| crystal | space group | system | theory | remark | result |
|---|---|---|---|---|---|
| aluminum | Fm-3m | hop of a single Sn impurity into an adjacent Al vacancy, jump vector (0, 0.5, 0.5) in fractional coordinates, jump length 2.83 Å | RPBE | not checked against measurements | energy barrier 0.29 eV |
| niobium trialuminide | I4/mmm | migration of a lattice Al atom into a neighboring V_Al site, migration path within the Al 4d sublattice of the D022 lattice, length 2.71 Å, fractional vector [-0.5, 0.5, 0] | GGA-PBEsol | not checked against measurements | energy barrier 0.49 eV |
| Cu3Al | Pmmn | migration of a lattice Cu atom into a neighboring V_Cu site, hop by (-0.5, -0.25, 0.17) in crystal coordinates, 2.57 Å long, Cu sites 2b → 4e, axes chosen so that a < b | RPBE | not checked against measurements | energy barrier 0.70 eV; energy barrier of the reverse jump 0.74 eV |
| gold | Fm-3m | hop of a single Fe impurity into an adjacent Au vacancy, jump vector (0, 0.5, 0.5) in fractional coordinates, jump length 2.92 Å | RPBE | not checked against measurements | energy barrier 0.56 eV |
| Ru | P63/mmc | jump of one solute Nb atom into a neighboring Ru vacancy, 2.7 Å jump with fractional vector 1, 1, 0 | RPBE | not checked against measurements | energy barrier 1.34 eV |
| copper | Fm-3m | hop of a single Ge impurity into an adjacent Cu vacancy, jump vector (0, 0.5, 0.5) in fractional coordinates, jump length 2.53 Å | r²SCAN | not checked against measurements | energy barrier 0.57 eV |
| YSi | Cmcm | jump of one host Y atom into a neighboring Y vacancy, 3.84 Å jump with fractional vector 0, 0, -1 | GGA-PBEsol | not checked against measurements | energy barrier 3.10 eV |
| rhodium | Fm-3m | hop of a single Re impurity into an adjacent Rh vacancy, jump vector (0, 0.5, 0.5) in fractional coordinates, jump length 2.69 Å | RPBE | not checked against measurements; not relaxed in its magnetic state | energy barrier 2.54 eV |
| W5Si3 | I4/mcm | jump of one host W atom into a neighboring W vacancy, 3.02 Å jump with fractional vector 0.08, 0.28, -0.25, from the 16k W site to the 4b W site | RPBE | not checked against measurements | energy barrier 3.63 eV; energy barrier of the reverse jump 2.84 eV |
| Al2Ti | Cmmm | migration of a lattice Al atom into a neighboring V_Al site, 2b → 2d atomic hop of 2.8 Å on the aluminum sublattice, vector (0.5, 0, 0.5) in the a, b, c basis, axes chosen so that a < b | GGA-PBEsol | not checked against measurements | energy barrier 0.99 eV; energy barrier of the reverse jump 1.02 eV |
| zirconium disilicide | Cmcm | migration of a lattice Zr atom into a neighboring V_Zr site, jump vector (-1, 0, 0) in fractional coordinates, jump length 3.69 Å | RPBE | not checked against measurements | energy barrier 4.92 eV |
| Al5Mo | R-3c | jump of one host Al atom into a neighboring Al vacancy, 2.71 Å jump with fractional vector 0.34, 0, 0.08, from the 12c Al site to the 18e Al site | RPBE | not checked against measurements | energy barrier 0.60 eV; energy barrier of the reverse jump 0.42 eV |
| silver | Fm-3m | hop of a single W impurity into an adjacent Ag vacancy, jump vector (0, 0.5, 0.5) in fractional coordinates, jump length 2.9 Å | r²SCAN | not checked against measurements; sensitive to the k-points; not relaxed in its magnetic state | energy barrier 0.90 eV |
| Al3Ni | Pnma | migration of a lattice Ni atom into a neighboring V_Ni site, jump vector (0.26, 0.5, 0.11) in fractional coordinates, jump length 4.07 Å | GGA-PBEsol | not checked against measurements; the jump passes through an intermediate minimum | energy barrier 2.82 eV |
| Ni2Al3 | P-3m1 | jump of one host Ni atom into a neighboring Ni vacancy, 2.72 Å jump with fractional vector 0.33, 0.67, -0.29 | r²SCAN | not checked against measurements | energy barrier 2.74 eV |
| tantalum | Im-3m | hop of a single Mn impurity into an adjacent Ta vacancy, jump vector (0.5, 0.5, 0.5) in fractional coordinates, jump length 2.86 Å | GGA-PBEsol | not checked against measurements | energy barrier 0.83 eV |
| TiSi | Pnma | jump of one host Ti atom into a neighboring Ti vacancy, 3.23 Å jump with fractional vector 0.15, 0.5, 0.5 | RPBE | not checked against measurements | energy barrier 3.27 eV |
| molybdenum | Im-3m | hop of a single Ru impurity into an adjacent Mo vacancy, jump vector (0.5, 0.5, 0.5) in fractional coordinates, jump length 2.73 Å | GGA-PBEsol | not checked against measurements | energy barrier 1.03 eV |
| niobium | Im-3m | hop of a single Ti impurity into an adjacent Nb vacancy, jump vector (0.5, 0.5, 0.5) in fractional coordinates, jump length 2.86 Å | GGA-PBEsol | not checked against measurements | energy barrier 0.52 eV |
| Ti5Si3 | P63/mcm | jump of one host Si atom into a neighboring Si vacancy, 3.02 Å jump with fractional vector -0.22, 0, 0.5 | RPBE | not checked against measurements; not relaxed in its magnetic state | energy barrier 2.10 eV |
| Pd2Al3 | P-3m1 | migration of a lattice Pd atom into a neighboring V_Pd site, jump vector (0.33, 0.67, 0.69) in fractional coordinates, jump length 4.3 Å | r²SCAN | not checked against measurements; the jump passes through an intermediate minimum | energy barrier 2.15 eV |
| LuSi | Cmcm | jump of one host Si atom into a neighboring Si vacancy, 3.75 Å jump with fractional vector 0, 0, -1 | r²SCAN | not checked against measurements | energy barrier 3.45 eV |
| triniobium aluminide | Pm-3n | migration of a lattice Nb atom into a neighboring V_Nb site, jump vector (0.5, 0, 0) in fractional coordinates, jump length 2.59 Å | GGA-PBEsol | not checked against measurements; the lattice has imaginary phonons in one or more functionals | energy barrier 0.32 eV |
| OsSi | Pm-3m | jump of one host Os atom into a neighboring Os vacancy, 2.94 Å jump with fractional vector 1, 0, 0 | GGA-PBEsol | not checked against measurements | energy barrier 4.53 eV |
| diplatinum silicide | I4/mmm | migration of a lattice Pt atom into a neighboring V_Pt site, jump vector (-0.5, 0.5, 0) in fractional coordinates, jump length 2.79 Å | RPBE | not checked against measurements; the jump passes through an intermediate minimum | energy barrier 1.10 eV |
| Mo3Al | Pm-3n | migration of a lattice Mo atom into a neighboring V_Mo site, jump vector (-0.25, 0.5, -0.25) in fractional coordinates, jump length 3.03 Å | GGA-PBEsol | not checked against measurements | energy barrier 3.47 eV |
| ScSi | Cmcm | jump of one host Sc atom into a neighboring Sc vacancy, 3.31 Å jump with fractional vector 0, 0.28, -0.5 | RPBE | not checked against measurements | energy barrier 2.67 eV |
| Al5W | P6322 | migration of a lattice Al atom into a neighboring V_Al site, Al(6g) → equivalent site, jump length 2.79 Å, fractional displacement (0.33, 0.66, 0) | RPBE | not checked against measurements | energy barrier 0.55 eV |
| rhodium silicide | P213 | migration of a lattice Rh atom into a neighboring V_Rh site, jump vector (-0.19, -0.31, 0.5) in fractional coordinates, jump length 2.89 Å | RPBE | not checked against measurements | energy barrier 2.53 eV |
| copper dialuminide | I4/mcm | migration of a lattice Al atom into a neighboring V_Al site, jump vector (-0.32, -0.32, 0) in fractional coordinates, jump length 2.7 Å | GGA-PBEsol | not checked against measurements | energy barrier 0.47 eV |
| Al4Ca | I4/mmm | migration of a lattice Al atom into a neighboring V_Al site, Al(4d) → Al(4e) jump of 2.65 Å, vector (0, 0.5, 0.14) in fractional coordinates | GGA-PBEsol | not checked against measurements | energy barrier 0.11 eV; energy barrier of the reverse jump 0.00 eV |
| iridium monosilicide | Pnma | migration of a lattice Ir atom into a neighboring V_Ir site, jump vector (-0.5, 0, 0.09) in fractional coordinates, jump length 2.83 Å | GGA-PBEsol | not checked against measurements; the crystal distorts easily, so it may depend on the cell; may depend on the cell's size; another atom leaves its site on the way | energy barrier 2.61 eV |